## 4H-silicon carbide (P6₃mc, hexagonal), Cl–O complex (Cl_C–Oᵢ), 4H polytype, charge +3, on the C site with 4 Si at 1.88 to 1.90 Å
r2SCAN results
QTAIM charge of a single C atom 2.8 Å away from the defect centre: -2.70 e
QTAIM charge of a single Si atom 2.9 Å away from the defect centre: 2.76 e
QTAIM charge of a single Si atom 3.1 Å away from the defect centre: 2.73 e
QTAIM charge of a single C atom 3.1 Å away from the defect centre: -2.72 e
QTAIM charge of a single C atom 3.2 Å away from the defect centre: -2.72 e
QTAIM charge of a single Si atom 3.4 Å away from the defect centre: 2.72 e

## amorphous HfO2 with 6.7 OH per nm², C atom (in a molecule with no bond to the surface; bonded to H, N and C; one of 2 alike) of intact adsorbed pyrrole, coverage 0.84 per nm²
r2SCAN on r2SCAN+rVV10 geometries results
remark: one small patch, and a learned potential made the glass
Bader atomic charge q(C) in the electronic ground state: 0.27 e
final-state partial charge on C from Bader analysis, including the charge of the core hole: -0.76 e
number of electrons gained by the adsorbate on core-hole formation from Bader analysis, which overestimates the charge transfer: 0.12
difference between the highest and lowest initial-state C 1s shifts of like atoms: 0.13 eV

## (0001)-oriented α-Al₂O₃ with its surface hydroxylated to 15.3 bridging OH per nm², C atom (in C3NiO3; bonded to O and Ni; one of 3 alike) of the adsorbed product of the step Ni(CO)4 → Ni(CO)3* + CO, coverage 0.73 per nm²
r2SCAN on r2SCAN+rVV10 geometries results
remark: the product may have lower forms
Bader atomic charge q(C) in the electronic ground state: 0.96 e
difference between the highest and lowest initial-state C 1s shifts of like atoms: 0.09 eV

## SiO₂(101) (α-cristobalite, single SiOH: 4.9 nm⁻²), C atom (in C10H10O3Y; bonded to H, 2 C and Y; C-C 1.41 to 1.42 Å, C-Y 2.61 Å; one of 7 alike) of the adsorbed product of the step O-Y(C5H5)2* + O3 → O-Y(C5H5)(C5H5O3)* (earlier: YCp3 binds at O-H and loses Cp as CpH), coverage 0.61 per nm²
r2SCAN on r2SCAN+rVV10 geometries results
remark: the product may have lower forms
Bader atomic charge q(C) in the electronic ground state: -0.18 e
final-state partial charge on C from Bader analysis, including the charge of the core hole: -1.28 e
number of electrons gained by the adsorbate on core-hole formation from Bader analysis, which overestimates the charge transfer: 0.09
difference between the highest and lowest initial-state C 1s shifts of like atoms: 0.31 eV

## pristine Ru(0001), C atom (bonded to H and 2 C, and to Ru of the surface; one of 4 alike) of intact adsorbed (benzene)(1,3-cyclohexadiene)ruthenium, coverage 0.99 per nm²
r2SCAN on r2SCAN+rVV10 geometries results
remark: partly dissociated, with a bond stretched by over 18%
Bader atomic charge q(C) in the electronic ground state: -0.10 e
final-state partial charge on C from Bader analysis, including the charge of the core hole: -1.16 e
number of electrons gained by the adsorbate on core-hole formation from Bader analysis, which overestimates the charge transfer: 0.91
difference between the highest and lowest initial-state C 1s shifts of like atoms: 0.39 eV

## hydroxylated h-La₂O₃(0001) with 10.0 OH nm⁻², C atom (in C7H12HfNO; bonded to H, 2 C and Hf; one of 5 alike) of the adsorbed product of the step O-Hf(C5H5)(NMe2)2* + H2O → O-Hf(C5H5)(NMe2)(OH)* + HNMe2 (earlier: HfCp(NMe2)3 binds at O-H and loses NMe2 as HNMe2), coverage 0.83 per nm²
r2SCAN on r2SCAN+rVV10 geometries results
remark: one of several forms of this termination; the surface is metastable, as it has a lower form; the product may have lower forms
Bader atomic charge q(C) in the electronic ground state: -0.24 e
difference between the highest and lowest initial-state C 1s shifts of like atoms: 0.11 eV

## bare Mo(110), C atom (bonded to H, 2 C and Co, and to Mo of the surface; one of 2 alike) of intact adsorbed CoCp2, coverage 0.89 per nm²
r2SCAN on r2SCAN+rVV10 geometries results
remark: partly dissociated, with a bond stretched by over 18%
Bader atomic charge q(C) in the electronic ground state: -0.17 e
final-state partial charge on C from Bader analysis, including the charge of the core hole: -1.18 e
number of electrons gained by the adsorbate on core-hole formation from Bader analysis, which overestimates the charge transfer: 0.87
difference between the highest and lowest initial-state C 1s shifts of like atoms: 0.13 eV

## bare β-Si3N4(0001), C atom (bonded to N and 3 C; C-N 1.51 Å, C-C 1.52 to 1.53 Å) of intact adsorbed SiH2(NHtBu)2, coverage 0.67 per nm²
r2SCAN on r2SCAN+rVV10 geometries results
remark: the surface is metastable, as it has a lower form; partly dissociated, with a bond stretched by over 18%; at best metastable, as a reacted form is lower
Bader atomic charge q(C) in the electronic ground state: 0.37 e
final-state partial charge on C from Bader analysis, including the charge of the core hole: -0.69 e
number of electrons gained by the adsorbate on core-hole formation from Bader analysis, which overestimates the charge transfer: 0.16

## pristine W(110), C atom (in C4O4W; bonded to O and W, and to 2 W of the surface) of the adsorbed product of the step W(CO)5* → W(CO)4* + CO* (earlier: W(CO)6 dissociates at its bond to CO), coverage 0.88 per nm²
r2SCAN on r2SCAN+rVV10 geometries results
remark: the product may have lower forms
Bader atomic charge q(C) in the electronic ground state: -0.41 e
final-state partial charge on C from Bader analysis, including the charge of the core hole: -0.81 e
number of electrons gained by the adsorbate on core-hole formation from Bader analysis, which overestimates the charge transfer: 1.04

## clean AlN(10-10), C atom (bonded to 2 F, and to N and Al of the surface) of intact adsorbed CF2, coverage 1.08 per nm²
r2SCAN on r2SCAN+rVV10 geometries results
remark: at best metastable, as a reacted form is lower
Bader atomic charge q(C) in the electronic ground state: 0.93 e
final-state partial charge on C from Bader analysis, including the charge of the core hole: 0.38 e
number of electrons gained by the adsorbate on core-hole formation from Bader analysis, which overestimates the charge transfer: 0.75

## Ge(100)-(2×1) with every dimer capped by one OH and one H, the OH groups aligned on one side of the row, C atom (in C2H5Zn; bonded to 2 H, C and Zn) of the adsorbed product of the step O-H* + ZnEt2 → O-ZnEt* + C2H6, coverage 0.78 per nm²
r2SCAN on r2SCAN+rVV10 geometries results
remark: the product may have lower forms
Bader atomic charge q(C) in the electronic ground state: -0.26 e
final-state partial charge on C from Bader analysis, including the charge of the core hole: -1.14 e
number of electrons gained by the adsorbate on core-hole formation from Bader analysis, which overestimates the charge transfer: 0.18

## clean GaAs(110), C atom (bonded to 3 H and Ga; C-Ga 2.01 Å; one of 2 alike) of intact adsorbed GaMe3, coverage 0.74 per nm²
r2SCAN on r2SCAN+rVV10 geometries results
remark: at best metastable, as a reacted form is lower
Bader atomic charge q(C) in the electronic ground state: -0.42 e
final-state partial charge on C from Bader analysis, including the charge of the core hole: -1.25 e
number of electrons gained by the adsorbate on core-hole formation from Bader analysis, which overestimates the charge transfer: 0.23

## clean p(2×2)-reconstructed Si₀.₅Ge₀.₅(100) surface with asymmetric dimers, C atom (in C4H10AlO; bonded to H, O and 2 C) of reacted AlMe2(OiPr) (split into C4H10AlO (on Ge and Si) and CH3 (on Si)), coverage 0.82 per nm²
r2SCAN on r2SCAN+rVV10 geometries results
remark: one random arrangement of the alloy; other products may be lower
Bader atomic charge q(C) in the electronic ground state: 0.41 e

## pristine Cu(111), C atom (in CO; bonded to O, and to 3 Cu of the surface) of the adsorbed product of the step Ni(CO)4 → Ni(CO)3* + CO*, coverage 1.14 per nm²
r2SCAN on r2SCAN+rVV10 geometries results
remark: the product may have lower forms
Bader atomic charge q(C) in the electronic ground state: 0.74 e
final-state partial charge on C from Bader analysis, including the charge of the core hole: 0.02 e
number of electrons gained by the adsorbate on core-hole formation from Bader analysis, which overestimates the charge transfer: 1.17

## Si(100)-(2×1), with one Br on each dimer atom, C atom (in C2H6Al; bonded to 3 H and Al; one of 2 alike) of reacted AlMe3 (split into C2H6AlBr (with Br from the slab, with no bond to the surface) and CH3 (on Si)), coverage 0.85 per nm²
r2SCAN on r2SCAN+rVV10 geometries results
remark: other products may be lower
Bader atomic charge q(C) in the electronic ground state: -0.74 e
final-state partial charge on C from Bader analysis, including the charge of the core hole: -1.40 e
number of electrons gained by the adsorbate on core-hole formation from Bader analysis, which overestimates the charge transfer: 0.15

## bare w-ZnO(10-10), C atom (in C2H6N; bonded to 3 H and N; one of 2 alike) of the adsorbed product of the step SiH(NMe2)3 → SiH(NMe2)2* + NMe2*, coverage 0.75 per nm²
r2SCAN on r2SCAN+rVV10 geometries results
remark: the product may have lower forms
Bader atomic charge q(C) in the electronic ground state: 0.35 e
final-state partial charge on C from Bader analysis, including the charge of the core hole: -0.77 e
number of electrons gained by the adsorbate on core-hole formation from Bader analysis, which overestimates the charge transfer: 0.21
difference between the highest and lowest initial-state C 1s shifts of like atoms: 0.06 eV

## clean (001) face of TiSi₂ in the C54 structure, C atom (in CH3O; bonded to 3 H and O) of reacted SiMe3(OMe) (split into C3H9Si (on Si and Ti) and CH3O (on Ti)), coverage 0.64 per nm²
r2SCAN on r2SCAN+rVV10 geometries results
remark: the thin slab distorts; the surface is metastable, as it has a lower form; other products may be lower
Bader atomic charge q(C) in the electronic ground state: 0.54 e
final-state partial charge on C from Bader analysis, including the charge of the core hole: -0.54 e
number of electrons gained by the adsorbate on core-hole formation from Bader analysis, which overestimates the charge transfer: 0.46

## bare NiSi(010), in the setting Pnma, whose b is the shortest axis, C atom (bonded to 3 H and C; 3.8 Å above the adsorbate-free surface's top heavy atom; one of 2 alike) of intact adsorbed SiH2(NEt2)2, coverage 0.44 per nm²
r2SCAN on r2SCAN+rVV10 geometries results
remark: the thin slab distorts; the surface is metastable, as it has a lower form
Bader atomic charge q(C) in the electronic ground state: 0.02 e
final-state partial charge on C from Bader analysis, including the charge of the core hole: -1.12 e
number of electrons gained by the adsorbate on core-hole formation from Bader analysis, which overestimates the charge transfer: 0.34
difference between the highest and lowest initial-state C 1s shifts of like atoms: 0.09 eV